Calculated properties

- WMoS3Se (space group P2/m), sheet, 2 layers: LAK calculated energy band gap 1.5 eV
- wolframite-type ScTaO4 (space group P2/c), indium atom occupying a tantalum lattice site (In_{Ta}), sublattice concentration 1/8: GGA-PBEsol ΔE_sub 9.5 eV
- RaCo2F6 (space group P-31m), neutral Co vacancy, 27-atom cell: TASK M_tot per cell 17 μ_B, largest atomic spin magnetic moment 3.016 μ_B
- Ti-V compound TiV2 (space group P63/mmc): PET-OMAD-S (machine-learned potential) C44 14.93 GPa, ν_VRH 0.416, longitudinal wave velocity of the polycrystalline aggregate 5.543 km/s, speed of sound (shear waves, polycrystal) 2.105 km/s, Debye temperature ΘD from the average sound velocity 293.0 K
- vanadium oxide V8O (space group P42/mnm): r2SCAN+D3(BJ) calculated energy band gap 0.0 eV
- hP16-WB3, neutral interstitial nitrogen (N_{i}), supercell size: 48 atoms, chemical potential limit: B-rich: r²SCAN formation energy 4.5 eV
- S1 Se1 Zr1 (space group Cm): HSE06+D3 mass per unit volume 4.529 g/cc, mean distance to the closest neighbouring atom 2.589 Å, unit-cell parameter a 13.91 Å, length of lattice vector b 3.717 Å, c lattice constant 8.985 Å, β (conventional cell) 106.7 °
- barium lead aluminum oxide BaPbAl4O8 (space group Pm): r²SCAN (remark: doubtful) me* 4.23 m_0
- ordered Hf0.5Ti0.5As0.5P0.5 (space group P63mc), neutral arsenic vacancy (V_{As}), periodic cell with 32 atoms: AM05 density of states within about 0.4 eV of the Fermi energy 0.437 states/eV per atom
- ordered LaPd3Sn0.5Ge0.5 (space group C2/m): HSE density of states within about 0.4 eV of the Fermi energy 0.357 states/eV per atom, energy relative to the composition-weighted average of LaPd3Ge and LaPd3Sn in their Imma forms 1.281 meV per atom
- Y-Fe-Al-Ga compound Y2FeAl4Ga2 (space group I4/mmm): LDA (remark: doubtful: it includes the strain energy of another functional's geometry) E_form -0.5 eV per atom
- Pb6 S2 Se1 Te3 (space group C2/m), (0 1 0) face, slab thickness = 19.7 Å: HSE ionisation energy 4.8 eV
- zirconium nickel germanide ZrNi2Ge3 (space group I4/mmm): HSE calculated energy band gap 0.0 eV
- BaLa2Se3 (space group P-3m1), Cl substituting for Se (next to 3 Ba and 3 La), 1 in 12: r²SCAN unit-cell parameter a 4.397 Å, c lattice constant 10.94 Å, average distance from the dopant site to its 6 nearest neighbors 3.224 Å, volumetric strain based on volume per atom -0.711 %
- As2 Cu1 Mn2 O8 (space group P-1), (0 0 1) face, slab thickness = 6.2 Å: HSE calculated energy band gap 2.9 eV
- Sn2Si2Ge3 (space group Cm), Ga substituting for Sn (site 2 of 4), 1 in 12: LDA calculated E_gap (HOMO-LUMO) 0.000 eV
- bismuth tin oxide Bi2SnO5 (space group Cmc21): r²SCAN (remark: doubtful) hole effective mass (harmonic mean over directions) 3.867 m_0
- Ba-Al-Sn compound Ba3Al2Sn3 (space group P21/m), neutral barium vacancy (V_{Ba}) (12-fold site), vs. pure elements, 32 atoms/cell: PET-OMat-S (machine-learned potential) formation energy 2.0 eV
- Ca-Pd-Ag compound Ca4PdAg (space group P4/mcc), zinc atom occupying a palladium lattice site (Zn_{Pd}), sublattice concentration 1/4: MS1 (remark: doubtful: it includes the strain energy of another functional's geometry) ΔE_sub 1.1 eV
- Sc-Hf-Ir compound ScHfIr2 (space group I4/mmm): r²SCAN volume per atom 17 A^3/atom
- gold antimonide Au3Sb2 (space group Pbam), (0 1 0) face, slab thickness = 16.8 Å: r²SCAN surface formation energy 0.4 J/m²
- Co4Pt3Pd2Ni (space group P4/mmm): MACE-MPA-0 (machine-learned potential) GH 92.31 GPa, modulus of elasticity (Hill average) 240.7 GPa, C11 360.1 GPa, C12 98.17 GPa, C13 167.3 GPa, C33 258.6 GPa
- Ag-Cu compound Ag2Cu7 (space group R-3), (11-20) face, slab thickness = 6.8 Å: HSE calculated energy band gap 0.0 eV
- gold cobalt fluoride AuCoF6, nickel atom occupying a cobalt lattice site (Ni_{Co}) in a sheet, sublattice concentration 1/4: r²SCAN E_vac − E_CBM 7.5 eV
- Pt-Ag-In compound Pt6AgIn (space group P4/mmm), neutral platinum antisite on the indium site (Pt_{In}), periodic cell with 32 atoms: LDA density of states within about 0.4 eV of the Fermi energy 0.918 states/eV per atom
- titanium tin carbide Ti3SnC (space group P4/mbm), (1 0 0) face, slab thickness = 5.9 Å: r2SCAN+SOC calculated energy band gap 0.0 eV
- S7 Se1 V1 W3 (space group Pm), neutral sulfur vacancy (Vac_{S}) (site 4 of 7), vs. pure elements, 24 atoms/cell: LDA (remark: doubtful: it includes the strain energy of another functional's geometry) formation energy 3.6 eV
- Au2Al, (110) film, about 10 Å thick, with Hg for the outermost Au: r²SCAN calculated energy band gap 0.0 eV
- Bi1 Br1 Cd1 Cl5 Rb1 (space group P1): LAK (remark: doubtful: it includes the strain energy of another functional's geometry) E_form -1.5 eV per atom
- IrIn3 (space group Cmcm), Hg substituting for In (3-fold site), 1 in 18: HSE density of states within about 0.4 eV of the Fermi energy 0.314 states/eV per atom
- Ni-Ag-Al compound NiAg7Al8 (space group Pm-3m): PET-OMat-S (machine-learned potential) (remark: doubtful: the cell and its end members may not have kept one structure) energy relative to the composition-weighted average of NiAl and AgAl in their Pm-3m forms 15.24 meV per atom
- barium bismuth oxide Ba7Bi3O2 (space group I4/mmm), neutral bismuth vacancy (V_{Bi}) (12-fold site), vs. pure elements, 24 atoms/cell: r²SCAN formation energy 4.4 eV